First-principles data

PBEsol predicts that a (110)-oriented surface of CuSe$_2$ [Pnnm, orthorhombic] (7.9 Å film) has a calculated band gap E$_g$ of 0.0 eV. As measured, bulk CuSe2 (phase not stated) has a band gap of 0 eV (a metal, no gap).